DFT results

compound  system  functional  remark  IR intensity per cell with the field normal to the surface [km/mol]
(101) surface of α-cristobalite SiO2 with 4.9 Q³ silanols/nm²  band of the O-H stretch of OH bonded to Hf (the higher in wavenumber of 2 such; one mode per cell) at the reacting site after the step O-HfCl2(OH)* + H2O → O-HfCl(OH)2* + HCl (earlier: HfCl4 binds at O-H and loses Cl as HCl, then H2O replaces the grafted group's Cl with OH, releasing HCl), simulation cell of 1.6 nm²  r2SCAN+rVV10  not checked against measurements; the product may have lower forms  97